Task: estimate the r2SCAN result for an Ir atom occupying a Ga lattice site (IrGa) in AlGa3P4 (P-43m) (chemically ordered alloy) (remark: this charge state isn't settled).
Answer: d_min(Ir–P), q = 0 2.29 Å, magnitude of the Ir displacement from its lattice site for defect charge 0 0.21 Å, d_min(Ir–P), q = -1 2.32 Å, magnitude of the Ir displacement from its lattice site for defect charge -1 0.01 Å, d_min(Ir–P), q = -2 2.30 Å and magnitude of the Ir displacement from its lattice site for defect charge -2 0.17 Å